Crystal  Space group  Case  Functional  Remark  Result  measured
trigonal cadmium zinc oxide (CdZn5O6)  No. 156  in the unit cell of MgZn5O6  PBEsol  -  calculated Eg (direct) 0.257 eV  -
trigonal InGa2PAs2  No. 156  [11-20] axis strained uniaxially by +2%  PBE  without LO-TO splitting  highest-frequency Γ mode without LO–TO splitting 311 1/cm  -
monoclinic calcium manganese telluride (CaMnTe2)  No. 12  [010] axis strained uniaxially by -1.5%  revPBE  -  net magnetization 0.00 μB per atom  -
rhombohedral Ir-Cu compound IrCu  No. 166  initial space group C2/m  r2SCAN  doubtful  DOS near EF (about ±0.2 eV) 1.053 states/eV per atom  -
orthorhombic Ag-Al compound AgAl  No. 65  at 5 gigapascals  PBEsol  -  DOS near EF (about ±0.2 eV) 0.259 states/eV per atom; mean Fermi speed 10.35 10⁵ m/s  -
InScAl2N4  Cm  -  PET-OMAD-S (machine-learned potential)  -  Voigt–Reuss–Hill shear modulus 65.76 GPa; Hill-averaged Young's modulus 173.3 GPa; Poisson's ratio from the Hill-averaged bulk and shear moduli 0.318; longitudinal sound speed in the polycrystalline material 7.446 km/s; polycrystalline transverse sound velocity 3.846 km/s; θD^el 551.0 K  -
tetragonal K-Cd-Bi compound KCdBi  No. 129  in the unit cell of KMgBi  LDA  without LO-TO splitting  highest-frequency Γ mode without LO–TO splitting 139 1/cm  -
rock-salt CsCl  No. 225  -  rSCAN  -  calculated bandgap 5.34 eV  CsCl (Pm-3m): band gap = 8.3 eV